Task: estimate the DFT-r2SCAN result for a Ga atom (bonded to 4 O at 1.80 to 1.88 Å) in amorphous InGaZnO4 of low density (4.75 g/cm³) (defect-free, quenched sample 3) (remark: such values missed their lab check; a learned potential made the glass).
Answer: ⁷¹Ga C_Q -11.8 MHz and asymmetry parameter η of the electric field gradient tensor 0.15

Q: What does PBEsol ΔSCF on r2SCAN+rVV10 geometries give for a C atom (in CH3O3S; bonded to 3 H and S) of the adsorbed product of the step OH* + MeSO3H → O3SMe* + H2O on hydroxylated m-HfO₂(-111) with terminal and bridging OH coverages of 2.3 and 2.3 nm⁻² (surface coverage 0.76 nm⁻²) (remark: not checked against measurements; the product may have lower forms)?
A: The ΔE_B(C 1s) relative to gas-phase MeSO3H (C bound to 3 H and S) is -0.89 eV.

Task: estimate the RPBE//r2SCAN+rVV10 result for the reaction O-H* + MgCp2 → O-Mg(C5H5)* + CpH (first ligand exchange) on α-cristobalite SiO₂(101) with single silanols (one OH per surface Si) at 4.9 per nm² (lateral cell area of 1.63 nm²) (remark: not checked against measurements).
Answer: E_ads before reaction (negative = bound) 0.27 eV, overall reaction energy, from separated reactants to separated products -0.13 eV, overall reaction energy at the best site found, separated reactants to separated products -0.58 eV, reaction energy from separated reactants to adsorbed products, before desorption -0.07 eV and desorption energy of the gas-phase product -0.06 eV